DFT results

Ir(111) with adsorbed N$_{2}$ and no other surface species or termination layer, adsorbed as the whole molecule, 0.98 per square nanometre / r2SCAN+rVV10 / shortest bond from adsorbate N to surface Ir 1.92 Å / largest change in N-N bond length on adsorption 0.017 Å